YTixMn1−xO3 (x = 0.25) (Pnma, orthorhombic), random-alloy phase
functional: r2SCAN+U
mean first-shell distance R for Ti–O pairs: 1.97 Å
mean first-shell distance R for Mn–O pairs: 2.06 Å

C20H4F10O6 (P21/c, monoclinic), hydrogen monovacancy, atomic position 4e: 0.15, 0.67, 0.42
functional: hybrid DFT (HSE06)
ε(0/+1) − Ev: 0.79 eV
donor ionization energy (0/+1): 3.87 eV
acceptor ionization energy (-1/0): 3.92 eV
Ec − ε(-1/0): 0.74 eV

wolframite-type InVO4 (P2/c), In on V's site
functional: r2SCAN with HSE06 band edges
remark: further charges may be stable
ε(-2/-1) − Ev: 0.96 eV
Ec − ε(-2/-1): 2.07 eV

ordered BeSn0.5Ge0.5As2 (I-4, tetragonal)
functional: DFT (r2SCAN)
E_hull: 11 meV per atom
E_coh per atom: 3.51 eV/atom
ρ: 5.03 g/cm^3
ΔEf with SOC: -0.237 eV/atom

K3ErSi3O8(OH)2 (Pnma, orthorhombic), fluorine incorporated on the oxygen sublattice, crystallographic site 4c, frac. coords. [0.3, 0.25, 0.84]
functional: r2SCAN with HSE06 band edges
number of unpaired electrons (q = +1): 0.00
number of unpaired electrons (q = 0): 1
number of unpaired electrons (q = -1): 0.00

stibnite Sb2S3 (Pnma), Al on Sb's site, site 4c at 0.35 0.25 0.97
functional: r2SCAN+rVV10 with HSE06 band edges
remark: further charges may be stable
ε(-2/0) − Ev: 1.50 eV
Ec − ε(-2/0): 0.32 eV

tellurium trioxide (R-3c, rhombohedral), fluorine incorporated on the oxygen sublattice
functional: hybrid DFT (HSE06)
ε(0/+1) − Ev: 2.89 eV
donor ionization energy (0/+1): 0.04 eV

wurtzite aluminum nitride (P63mc, hexagonal), nitrogen monovacancy adjacent to interstitial hydrogen
functional: PBE0
E_bind ((V_{N}-H_{i})^0 formed from V_{N}^+1 + H_{i}^-1, energy cost of separating the pair): 1.46 eV
E_bind ((V_{N}-H_{i})^-1 formed from V_{N}^0 + H_{i}^-1, energy cost of separating the pair): 0.94 eV
E_bind ((V_{N}-H_{i})^-2 formed from V_{N}^-1 + H_{i}^-1, energy cost of separating the pair): 0.45 eV

MnHfSe3 (Ama2, orthorhombic)
functional: r2SCAN+rVV10
exfoliation energy per unit area: 16.7 meV/Å²
exfoliation energy E_exf: 42 meV per atom
exfoliation energy E_exf referenced to a more stable stacking sequence: 17.8 meV/Å²
ionisation energy I of the free-standing layer: 5.97 eV

(101) NaH2AsO4·H2O surface (P21/m, monoclinic), outermost layer a half-occupied layer of H, subsurface 2 O
functional: r2SCAN+rVV10
outward relaxation of surface H atoms relative to the slab center: 0.00 Å

CuZn2AlS4 (I-42m), S vacancy, in the growth that favours it most
functional: r2SCAN with HSE06 band edges
formation energy for EF in the middle of the band gap: 2.53 eV

Ag3SbSe2S2 (C2, monoclinic), nitrogen incorporated on the selenium sublattice
functional: r2SCAN+rVV10 with HSE06 band edges
acceptor ionization energy (-1/0): 0.57 eV
Ec − ε(-1/0): 0.51 eV